compound  system  functional  remark  result
H interstitial in 1:3:2 (In:Ga:Zn) amorphous In-Ga-Zn oxide  H attached to Zn at a distance of 1.60 Å, q = 0, no O closer to H than the one at 2.52 Å  DFT-r2SCAN  a learned potential made the glass  net atomic charge of H from Bader analysis -0.15 e
uncoated AlN(10-10) substrate  ordered monolayer of the thiol C12H26S (R-SH → RS* + H*, R = dodecyl, H* on a surface anion), 2.59 molecules/nm², 2 per cell  optB88-vdW on rev-vdW-DF2 geometries  not checked against measurements  SAM formation energy per molecule vs the unfunctionalized surface and gas-phase precursor (negative if exothermic) -4.35 eV
α-cristobalite SiO2(101) surface with 4.9 single silanol groups per nm²  surface O atom (bonded to Si, and to Al of the adsorbate; 0.3 Å below the adsorbate-free surface's top heavy atom) beside the adsorbed product of the step O-H* + AlCl3 → O-AlCl2* + HCl, surface coverage 0.61 nm⁻²  r2SCAN ΔSCF on r2SCAN+rVV10 geometries  its lab check passed, but had no case like this; the product may have lower forms  O 1s XPS binding energy referred to the vacuum level of the surface before adsorption and calibrated to a single measured peak 537.12 eV; O 1s chemical shift referenced to the substrate's own O 1s line -0.85 eV; initial-state O 1s chemical shift referenced to the substrate signal -0.76 eV; O 1s XPS shift due to final-state effects, measured from the substrate's own peak -0.09 eV
gas-phase reaction ZnBr2 + H2O → ZnBr(OH) + HBr  -  transition-state theory on r2SCAN-D4//ωB97M-V  not checked against measurements; the saddle lies below the separated products; the barrier from the reactants' complex may be much higher  log10(k′/s⁻¹), with k′ the pseudo-first-order rate constant at 100 Pa co-reactant and 200 °C -3.3; log10(k′/s⁻¹), with k′ the pseudo-first-order rate constant at 100 Pa co-reactant and 300 °C -1.4; log10(k′/s⁻¹), with k′ the pseudo-first-order rate constant at 100 Pa co-reactant and 400 °C -0.5
clean tungsten (110) surface  ordered monolayer of the alcohol C18H38O (R-OH → RO* + ½ H2, R = octadecyl), 4.72 molecules/nm², 1 per cell  r2SCAN+rVV10 on rev-vdW-DF2 geometries  not checked against measurements  SAM formation energy per molecule vs the unfunctionalized surface and gas-phase precursor (negative if exothermic) -3.07 eV; work function of the bare surface 5.02 eV
Si0.5Ge0.5(100)-(2×1), initially with one Cl on each dimer atom, in which 1.6 Cl per nm² have been swapped for F  in-plane supercell area: 1.23 nm2  HSE06//r2SCAN+rVV10  one random arrangement of the alloy; r2SCAN+rVV10 missed its lab check on level shifts  valence band edge of the top half of the slab, referenced to the vacuum level -6.73 eV; CBM of the slab's upper half vs. vacuum -5.06 eV
amorphous HfO2 surface bearing 6.7 OH groups per nm²  reaction [C3H7O]* + HfCp(NMe2)3 → NMe2* + [C3H7O]Hf(C5H5)(NMe2)2 (HfCp(NMe2)3 = (cyclopentadienyl)tris(dimethylamido)hafnium) at a full inhibitor layer of isopropanol (bound by iPrOH + OH* → C3H7O* + H2O; 5.0 per nm²), 1.19 nm² periodic slab model  optB88-vdW//r2SCAN+rVV10  not checked against measurements; from a constrained structure, not a true saddle; one patch of a glass that a learned potential made  ΔETS (vs. separated reactants) 3.93 eV; ΔE‡ (from the adsorbed state) 4.96 eV
rock-salt MgO  Zr_Mg, minimum-energy configuration at every charge state  DD-r2SCAN  not checked against measurements  relaxation volume ΔV_rel of the +1 charge state, Fermi energy at the valence band edge 9.6 Å³; relaxation volume at charge +1, Fermi level at the bottom of the conduction band 20.0 Å³
interstitial H near the interface of amorphous Al2O3 on β-Ga2O3(-201)  amorphous Al2O3 layer, 1.1 Å away from interface 2, bonded to 1 oxygen when the charge is +1 and to 1 gallium when it is -1  HISS  one site in one model; a metastable level in HSE06; the H stays a proton, with its electrons on the stack's own atoms; the same calculation in HSE06 missed its lab check  (0/-1) trap energy level above the β-Ga2O3 valence band (ET − EV) 3.31 eV
amorphous In-Zn oxide (In:Zn = 2:1)  In atom (bonded to 5 O; 3.04 Å from the defect) at interstitial H (charge -1; as H on metal; nearest metals In at 1.8 Å, In at 1.9 Å, Zn at 2.9 Å, In at 3.0 Å and Zn at 3.4 Å)  DFT-r2SCAN  not checked against measurements; a learned potential made the glass; usually not the lowest form at this charge; without the cell's charged background, about 0.2 eV higher per unit of positive charge; with the core hole its sign may differ  In 1s binding energy shift in the initial-state approximation, relative to the In mean in the pristine film -0.03 eV; defect-induced initial-state shift in the In 1s binding energy of the same atom -0.19 eV
the reaction SiH2I2* → SiH2I* + I* on Ru/Si-terminated CsCl-type RuSi(110)  -  r2SCAN+rVV10//rev-vdW-DF2  not checked against measurements  reaction energy with each species adsorbed separately -0.62 eV
clean molybdenum (110) surface  ordered monolayer of the thiol C12H23F3S (R-SH → RS* + ½ H2, R = 12,12,12-trifluorododecyl), 4.09 molecules/nm², 2 per cell  r2SCAN+rVV10 on rev-vdW-DF2 geometries  not checked against measurements  SAM formation energy per molecule vs the unfunctionalized surface and gas-phase precursor (negative if exothermic) -3.66 eV; work function of the bare surface 4.77 eV